* V3LaO9 (P2_1/m): HSE06 n-type Fermi surface complexity factor Nv*K* from HSE06 1.9, effective mass m* of electrons along the axis of smallest mass from the HSE06 hybrid functional 1.13 mₑ, largest principal electron effective mass (HSE06) 21.45 mₑ, min[E_CB2(k) − E_CB1(k)] for k near the CBM (HSE06) 0.04 eV, assured electron complexity factor (HSE06) 1.7, assured electron density-of-states effective mass (HSE06) 3.38 mₑ
* delafossite ScAgO2 (R-3m): HSE06 n-type Fermi surface complexity factor Nv*K* from HSE06 1.4, effective mass m* of electrons along the axis of smallest mass from the HSE06 hybrid functional 0.31 mₑ, largest principal electron effective mass (HSE06) 1.29 mₑ, min[E_CB2(k) − E_CB1(k)] for k near the CBM (HSE06) 2.35 eV, assured electron complexity factor (HSE06) 1.4, assured electron density-of-states effective mass (HSE06) 0.77 mₑ
* Ruddlesden-Popper Ba2SnO4 (I4/mmm): HSE06 n-type Fermi surface complexity factor Nv*K* from HSE06 1, effective mass m* of electrons along the axis of smallest mass from the HSE06 hybrid functional 0.38 mₑ, largest principal electron effective mass (HSE06) 0.40 mₑ, min[E_CB2(k) − E_CB1(k)] for k near the CBM (HSE06) 1.28 eV, assured electron complexity factor (HSE06) 1, assured electron density-of-states effective mass (HSE06) 0.38 mₑ
* Zn3Sr2O5 (Immm): HSE06 n-type Fermi surface complexity factor Nv*K* from HSE06 1, effective mass m* of electrons along the axis of smallest mass from the HSE06 hybrid functional 0.33 mₑ, largest principal electron effective mass (HSE06) 0.38 mₑ, min[E_CB2(k) − E_CB1(k)] for k near the CBM (HSE06) 2.56 eV, assured electron complexity factor (HSE06) 1, assured electron density-of-states effective mass (HSE06) 0.34 mₑ
* dolomite-type BaTi(BO3)2 (R-3): HSE06 n-type Fermi surface complexity factor Nv*K* from HSE06 2.3, effective mass m* of electrons along the axis of smallest mass from the HSE06 hybrid functional 1.68 mₑ, min[E_CB2(k) − E_CB1(k)] for k near the CBM (HSE06) 0.24 eV, assured electron complexity factor (HSE06) 1.8, assured electron density-of-states effective mass (HSE06) 3.20 mₑ, minimum vertical separation between the two lowest conduction bands near the CBM (HSE06, up to 5 eV) 0.24 eV
* MgGa2SnN4 (I-42m): HSE06 n-type Fermi surface complexity factor Nv*K* from HSE06 1, effective mass m* of electrons along the axis of smallest mass from the HSE06 hybrid functional 0.19 mₑ, largest principal electron effective mass (HSE06) 0.19 mₑ, min[E_CB2(k) − E_CB1(k)] for k near the CBM (HSE06) 1.79 eV, assured electron complexity factor (HSE06) 1, assured electron density-of-states effective mass (HSE06) 0.19 mₑ
* CuTaO3 (C2/m): HSE06 n-type Fermi surface complexity factor Nv*K* from HSE06 2.7, effective mass m* of electrons along the axis of smallest mass from the HSE06 hybrid functional 2.14 mₑ, largest principal electron effective mass (HSE06) 47.97 mₑ, min[E_CB2(k) − E_CB1(k)] for k near the CBM (HSE06) 0.43 eV, assured electron complexity factor (HSE06) 2.3, assured electron density-of-states effective mass (HSE06) 6.14 mₑ
* La4Ba3O9 (R3): HSE06 n-type Fermi surface complexity factor Nv*K* from HSE06 0.9, effective mass m* of electrons along the axis of smallest mass from the HSE06 hybrid functional 0.52 mₑ, largest principal electron effective mass (HSE06) 0.63 mₑ, min[E_CB2(k) − E_CB1(k)] for k near the CBM (HSE06) 1.06 eV, assured electron complexity factor (HSE06) 0.9, assured electron density-of-states effective mass (HSE06) 0.56 mₑ
* spinel In2ZnO4 (Fd-3m): HSE06 n-type Fermi surface complexity factor Nv*K* from HSE06 1, effective mass m* of electrons along the axis of smallest mass from the HSE06 hybrid functional 0.24 mₑ, largest principal electron effective mass (HSE06) 0.24 mₑ, assured electron complexity factor (HSE06) 1, assured electron density-of-states effective mass (HSE06) 0.24 mₑ, minimum vertical separation between the two lowest conduction bands near the CBM (HSE06, up to 5 eV) 3.64 eV
* Ta3GaO9 (Pmma): HSE06 n-type Fermi surface complexity factor Nv*K* from HSE06 1.7, effective mass m* of electrons along the axis of smallest mass from the HSE06 hybrid functional 0.46 mₑ, largest principal electron effective mass (HSE06) 6.21 mₑ, min[E_CB2(k) − E_CB1(k)] for k near the CBM (HSE06) 0.07 eV, assured electron complexity factor (HSE06) 1.7, assured electron density-of-states effective mass (HSE06) 1.30 mₑ
* BaCu2O2 (I41/amd): HSE06 n-type Fermi surface complexity factor Nv*K* from HSE06 1.1, effective mass m* of electrons along the axis of smallest mass from the HSE06 hybrid functional 0.30 mₑ, largest principal electron effective mass (HSE06) 0.84 mₑ, min[E_CB2(k) − E_CB1(k)] for k near the CBM (HSE06) 0.83 eV, assured electron complexity factor (HSE06) 1.1, assured electron density-of-states effective mass (HSE06) 0.42 mₑ
* tetragonal perovskite TaSrO2N: HSE06 n-type Fermi surface complexity factor Nv*K* from HSE06 2.4, effective mass m* of electrons along the axis of smallest mass from the HSE06 hybrid functional 0.23 mₑ, largest principal electron effective mass (HSE06) 0.76 mₑ, min[E_CB2(k) − E_CB1(k)] for k near the CBM (HSE06) 0.02 eV, assured electron complexity factor (HSE06) 2.4, assured electron density-of-states effective mass (HSE06) 0.78 mₑ
* 2H-SiC (P6_3mc): HSE06 n-type Fermi surface complexity factor Nv*K* from HSE06 2.1, effective mass m* of electrons along the axis of smallest mass from the HSE06 hybrid functional 0.25 mₑ, largest principal electron effective mass (HSE06) 0.42 mₑ, assured electron complexity factor (HSE06) 2.1, assured electron density-of-states effective mass (HSE06) 0.56 mₑ
* WBa3O6 (Fm-3m): HSE06 n-type Fermi surface complexity factor Nv*K* from HSE06 3.8, effective mass m* of electrons along the axis of smallest mass from the HSE06 hybrid functional 0.69 mₑ, largest principal electron effective mass (HSE06) 0.69 mₑ, min[E_CB2(k) − E_CB1(k)] for k near the CBM (HSE06) 1.14 eV, assured electron complexity factor (HSE06) 3.8, assured electron density-of-states effective mass (HSE06) 1.66 mₑ
* tetragonal TiPbO3: HSE06 n-type Fermi surface complexity factor Nv*K* from HSE06 5.7, effective mass m* of electrons along the axis of smallest mass from the HSE06 hybrid functional 0.67 mₑ, min[E_CB2(k) − E_CB1(k)] for k near the CBM (HSE06) 0.40 eV, assured electron complexity factor (HSE06) 2.8, assured electron density-of-states effective mass (HSE06) 2.00 mₑ, minimum vertical separation between the two lowest conduction bands near the CBM (HSE06, up to 5 eV) 0.40 eV
* PbSb2O6-type SrSb2O6: HSE06 n-type Fermi surface complexity factor Nv*K* from HSE06 1, effective mass m* of electrons along the axis of smallest mass from the HSE06 hybrid functional 0.37 mₑ, largest principal electron effective mass (HSE06) 0.56 mₑ, assured electron complexity factor (HSE06) 1, assured electron density-of-states effective mass (HSE06) 0.42 mₑ, minimum vertical separation between the two lowest conduction bands near the CBM (HSE06, up to 5 eV) 3.15 eV
* MgAg2SiO4 (I-4): HSE06 n-type Fermi surface complexity factor Nv*K* from HSE06 1, effective mass m* of electrons along the axis of smallest mass from the HSE06 hybrid functional 0.39 mₑ, largest principal electron effective mass (HSE06) 0.44 mₑ, assured electron complexity factor (HSE06) 1, assured electron density-of-states effective mass (HSE06) 0.40 mₑ, minimum vertical separation between the two lowest conduction bands near the CBM (HSE06, up to 5 eV) 4.47 eV
* scheelite-type SrMoO4 (I41/a): HSE06 n-type Fermi surface complexity factor Nv*K* from HSE06 1.1, effective mass m* of electrons along the axis of smallest mass from the HSE06 hybrid functional 2.01 mₑ, largest principal electron effective mass (HSE06) 5.93 mₑ, min[E_CB2(k) − E_CB1(k)] for k near the CBM (HSE06) 0.14 eV, assured electron complexity factor (HSE06) 1.1, assured electron density-of-states effective mass (HSE06) 2.73 mₑ
* CaTi2SnO6 (Amm2): HSE06 n-type Fermi surface complexity factor Nv*K* from HSE06 2.3, effective mass m* of electrons along the axis of smallest mass from the HSE06 hybrid functional 0.98 mₑ, largest principal electron effective mass (HSE06) 27.07 mₑ, min[E_CB2(k) − E_CB1(k)] for k near the CBM (HSE06) 1.05 eV, assured electron complexity factor (HSE06) 1.8, assured electron density-of-states effective mass (HSE06) 2.05 mₑ
* GaNdBaO4 (P2_12_12_1): HSE06 (remark: without spin-orbit coupling) n-type Fermi surface complexity factor Nv*K* from HSE06 0.9, effective mass m* of electrons along the axis of smallest mass from the HSE06 hybrid functional 0.52 mₑ, largest principal electron effective mass (HSE06) 0.57 mₑ, min[E_CB2(k) − E_CB1(k)] for k near the CBM (HSE06) 0.02 eV, assured electron complexity factor (HSE06) 0.9, assured electron density-of-states effective mass (HSE06) 0.52 mₑ
* thortveitite-type Mg2As2O7: HSE06 n-type Fermi surface complexity factor Nv*K* from HSE06 1, effective mass m* of electrons along the axis of smallest mass from the HSE06 hybrid functional 0.37 mₑ, largest principal electron effective mass (HSE06) 0.46 mₑ, assured electron complexity factor (HSE06) 1, assured electron density-of-states effective mass (HSE06) 0.42 mₑ, minimum vertical separation between the two lowest conduction bands near the CBM (HSE06, up to 5 eV) 3.57 eV
* hexagonal TiBaO3: HSE06 n-type Fermi surface complexity factor Nv*K* from HSE06 0.9, effective mass m* of electrons along the axis of smallest mass from the HSE06 hybrid functional 0.74 mₑ, largest principal electron effective mass (HSE06) 0.84 mₑ, min[E_CB2(k) − E_CB1(k)] for k near the CBM (HSE06) 0.19 eV, assured electron complexity factor (HSE06) 0.9, assured electron density-of-states effective mass (HSE06) 0.72 mₑ
* calcite-type GaBO3 (R-3c): HSE06 n-type Fermi surface complexity factor Nv*K* from HSE06 1.2, effective mass m* of electrons along the axis of smallest mass from the HSE06 hybrid functional 0.45 mₑ, largest principal electron effective mass (HSE06) 1.58 mₑ, min[E_CB2(k) − E_CB1(k)] for k near the CBM (HSE06) 2.14 eV, assured electron complexity factor (HSE06) 1.2, assured electron density-of-states effective mass (HSE06) 0.67 mₑ
* Zn3MgO4 (Pmn2_1): HSE06 n-type Fermi surface complexity factor Nv*K* from HSE06 1, effective mass m* of electrons along the axis of smallest mass from the HSE06 hybrid functional 0.29 mₑ, largest principal electron effective mass (HSE06) 0.30 mₑ, assured electron complexity factor (HSE06) 1, assured electron density-of-states effective mass (HSE06) 0.29 mₑ, minimum vertical separation between the two lowest conduction bands near the CBM (HSE06, up to 5 eV) 4.34 eV
* NbLu3O7 (C222_1): HSE06 n-type Fermi surface complexity factor Nv*K* from HSE06 1.1, effective mass m* of electrons along the axis of smallest mass from the HSE06 hybrid functional 0.86 mₑ, largest principal electron effective mass (HSE06) 3.96 mₑ, min[E_CB2(k) − E_CB1(k)] for k near the CBM (HSE06) 0.19 eV, assured electron complexity factor (HSE06) 1.1, assured electron density-of-states effective mass (HSE06) 1.81 mₑ
* IrP3O9 (P-1): HSE06 n-type Fermi surface complexity factor Nv*K* from HSE06 1.1, effective mass m* of electrons along the axis of smallest mass from the HSE06 hybrid functional 2.01 mₑ, largest principal electron effective mass (HSE06) 4.80 mₑ, min[E_CB2(k) − E_CB1(k)] for k near the CBM (HSE06) 0.11 eV, assured electron complexity factor (HSE06) 0.9, assured electron density-of-states effective mass (HSE06) 2.09 mₑ
* pseudobrookite-type Ti2MgO5: HSE06 n-type Fermi surface complexity factor Nv*K* from HSE06 2.5, effective mass m* of electrons along the axis of smallest mass from the HSE06 hybrid functional 0.95 mₑ, largest principal electron effective mass (HSE06) 46.69 mₑ, min[E_CB2(k) − E_CB1(k)] for k near the CBM (HSE06) 0.14 eV, assured electron complexity factor (HSE06) 2, assured electron density-of-states effective mass (HSE06) 2.80 mₑ
* Ca2SiO4 (Pbam): HSE06 n-type Fermi surface complexity factor Nv*K* from HSE06 1, effective mass m* of electrons along the axis of smallest mass from the HSE06 hybrid functional 0.39 mₑ, largest principal electron effective mass (HSE06) 0.75 mₑ, min[E_CB2(k) − E_CB1(k)] for k near the CBM (HSE06) 1.06 eV, assured electron complexity factor (HSE06) 1, assured electron density-of-states effective mass (HSE06) 0.53 mₑ
* Bi12SiO20 (I23): HSE06 n-type Fermi surface complexity factor Nv*K* from HSE06 2.4, effective mass m* of electrons along the axis of smallest mass from the HSE06 hybrid functional 0.94 mₑ, largest principal electron effective mass (HSE06) 0.94 mₑ, min[E_CB2(k) − E_CB1(k)] for k near the CBM (HSE06) 0.03 eV, assured electron complexity factor (HSE06) 2.4, assured electron density-of-states effective mass (HSE06) 1.68 mₑ
* PbSb2O6-type CaSb2O6 (P-31m): HSE06 n-type Fermi surface complexity factor Nv*K* from HSE06 1, effective mass m* of electrons along the axis of smallest mass from the HSE06 hybrid functional 0.37 mₑ, largest principal electron effective mass (HSE06) 0.55 mₑ, assured electron complexity factor (HSE06) 1, assured electron density-of-states effective mass (HSE06) 0.41 mₑ, minimum vertical separation between the two lowest conduction bands near the CBM (HSE06, up to 5 eV) 3.19 eV
* Ga2Sr3O6 (C2/m): HSE06 n-type Fermi surface complexity factor Nv*K* from HSE06 1, effective mass m* of electrons along the axis of smallest mass from the HSE06 hybrid functional 0.30 mₑ, largest principal electron effective mass (HSE06) 0.40 mₑ, min[E_CB2(k) − E_CB1(k)] for k near the CBM (HSE06) 2.51 eV, assured electron complexity factor (HSE06) 1, assured electron density-of-states effective mass (HSE06) 0.36 mₑ
* In6Ra4O13 (Iba2): HSE06 n-type Fermi surface complexity factor Nv*K* from HSE06 1, effective mass m* of electrons along the axis of smallest mass from the HSE06 hybrid functional 0.25 mₑ, largest principal electron effective mass (HSE06) 0.26 mₑ, min[E_CB2(k) − E_CB1(k)] for k near the CBM (HSE06) 1.73 eV, assured electron complexity factor (HSE06) 1, assured electron density-of-states effective mass (HSE06) 0.25 mₑ